Calculated properties

According to r2SCAN, a Cr2 Rh3(001) slab (I4/mmm) (film 9.1 angstroms in thickness) has a γ$_{surf}$ of 2.08 J/m2.